tetragonal FeTi2Ge2 [P4/mbm] by DFT (r2SCAN) (remark: doubtful) → energy of formation -0.5 eV per atom